With r²SCAN with HSE06 band edges, we obtain for O vacancy in KNaNdTaO5 [P4/nmm] (site 8j at 0.02 0.02 0.67, in the growth that favours it most) (remark: further charges may be stable) a defect formation energy with E<sub>F</sub> halfway between the VBM and CBM of -1.20 eV.

With r²SCAN with HSE06 band edges, we obtain for monoclinic Ag<sub>2</sub>Ga<sub>2</sub>Se<sub>3</sub>S [C2] a p-type pinning level above the valence band edge of -0.16 eV and an E<sub>C</sub> − E<sub>F</sub> at the n-type dopability limit of 0.36 eV.